Calculated properties

- ZrVSe2Te2, free-standing 2D crystal, biaxial strain ε∥ = +0.8%: PW91 density of states within about 0.2 eV of the Fermi level 0.569 states/eV per atom, spin polarisation near the Fermi level 64.25 %, largest spin moment on one atom 1.293 μB
- Pb2Pd3As in R-3m, rhombohedral: PBE density of states within about 0.2 eV of the Fermi level 0.355 states/eV per atom
- TiTaSi2 in R-3m, rhombohedral: WC density of states within about 0.2 eV of the Fermi level 0.626 states/eV per atom, mean Fermi velocity 3.939 10⁵ m/s
- TiFe3B4 in Pm, monoclinic, in the MnFe3B4 lattice: PBE density of states within about 0.2 eV of the Fermi level 0.605 states/eV per atom, spin polarisation near the Fermi level 7.17 %, largest spin moment on one atom 1.077 μB